crystal, symmetry, case, functional, remark, result
InGa3N4, Cm, "V on Ga's site, site 2a at 0.5 0 0.5", hybrid DFT (HSE06), -, transition level above valence band (+2/+1) 0.82 eV; transition level below conduction band (+2/+1) 1.36 eV; transition level above valence band (+1/0) 1.65 eV; transition level below conduction band (+1/0) 0.53 eV
MnIr3Al4 (011) surface, Pmmm, "IrAl-terminated, with IrAl and IrAl beneath", DFT (r2SCAN), -, work function 4.21 eV
SrSc2S4, Pnma, "interstitial Sr, in the growth that favours it most", r2SCAN with HSE06 band edges, further charges may be stable, formation energy with Fermi level in mid gap 2.92 eV
HfCoGe (001) surface, Pnma, "Co-terminated, with Ge beneath", DFT (r2SCAN), -, work function 4.55 eV
InNbO4 (indium niobate), P2/c, Mg_In center, r2SCAN with HSE06 band edges, -, transition level above valence band (+1/0) 0.91 eV; transition level below conduction band (+1/0) 3.89 eV; transition level above valence band (0/-1) 0.93 eV; transition level below conduction band (0/-1) 3.88 eV
rutile TiO2, P42/mnm, Ga on Ti's site next to interstitial H, DFT (r2SCAN), sensitive to the host's soft mode, binding energy (positive if they attract) (Ga_Ti(-1) + H_i(+1) → Ga_Ti–H_i(0)) 0.12 eV
Cu2HgSnTe4, I-42m, Cu_Sn center, r2SCAN+rVV10 with HSE06 band edges, further charges may be stable, transition level above valence band (0/-1) 0.03 eV; transition level below conduction band (0/-1) 0.36 eV; transition level above valence band (-1/-2) 0.32 eV; transition level below conduction band (-1/-2) 0.07 eV
okayamalite (Ca2SiB2O7), -, "(100) surface plane, O-terminated, with Ca beneath, from the bulk band edges", hybrid DFT (HSE06), -, ionization potential 7.13 eV
tetragonal Be₂SnGeP₄, "I4̄, no. 82", Sm substitutional on Sn, r2SCAN with HSE06 band edges, 4f levels left out, transition level above valence band (+1/0) 0.18 eV; transition level below conduction band (+1/0) 1.45 eV; transition level above valence band (0/-1) 0.31 eV; transition level below conduction band (0/-1) 1.31 eV
matteuccite (NaHSO4·H2O), -, "(010) surface plane, HO-terminated, with H beneath", DFT (r2SCAN), -, outer atoms move out from slab middle (O) 0.01 Å; outer atoms move out from slab middle (H) 0.07 Å
Zn3In2Se6, R3, "Se_In center, 3a site, fractional coordinates 0, 0, 0.16, growth limit where the defect forms most readily", r2SCAN+rVV10 with HSE06 band edges, -, formation energy with Fermi level in mid gap 1.73 eV
Ta0.25Mn0.75B2, P6/mmm, random alloy, DFT (r2SCAN), -, mean sizes of spin moments in atomic spheres (Mn) 3.07 μB
NiBi3, Pnma, dilute Al solute, r2SCAN+rVV10, it replaces Bi; with a chemical potential of 0.0 eV for the replaced atom, heat of solution from its element -0.14 eV
molysite (FeCl3), R-3, "(10-17) surface, ending in Cl over Fe", r2SCAN+U+rVV10, -, calculated gap at face 1.98 eV
AgCuAl2Te4 (110) surface, I-4, "Te-terminated, with CuAlTe beneath, from the bulk band edges", r2SCAN+rVV10, -, electron affinity 3.58 eV
Ag3SbSe2S2, C2, F_Se center, r2SCAN+rVV10 with HSE06 band edges, -, transition level above valence band (+1/-1) 0.74 eV; transition level below conduction band (+1/-1) 0.34 eV
Ga0.938Mo0.062N, P63mc, random alloy, DFT (r2SCAN), -, mixing energy 50.9 meV/atom; interaction parameter 1.737 eV per shared site; density 6.16 g/cm³; volume above Vegard's law 0.9 %
Sr2Ni(SeO3)3 (010) surface, P-1, "O-terminated, with SrSe beneath", r2SCAN+U, -, surface energy 0.43 J/m²
Gd2Zn(SO4)2(TeO3)2 (011) surface, P-1, "O-terminated, with a half layer of S2O2, O, O and Gd beneath, from the bulk band edges", DFT (r2SCAN), -, ionization potential 9.47 eV
TaWSeS3, Pm, -, r2SCAN+rVV10, -, volume 19.4 Å³ per atom
BiGaTeO6, P312, N_O center, hybrid DFT (HSE06), -, transition level above valence band (0/-1) 1.12 eV; transition level below conduction band (0/-1) 2.47 eV
ordered Ga0.5Al1.5O3, P-1, "Mg_Al center, site multiplicity 2, Wyckoff letter i, coordinates 0.32, 0.08, 0.68", hybrid DFT (HSE06), further charges may be stable, emission width at 300 K (electron capture at charge 0) 0.76 eV
SrIrPdGaSn, P4/nmm, "(101) surface, ending in 2 Sr over PdGa", DFT (r2SCAN), -, work function 2.18 eV
YVOSe2 (20-1) surface, C2/m, "terminated by a half layer of V, with Se beneath", DFT (r2SCAN), -, moment within spheres of topmost atoms (V) 0.81 μB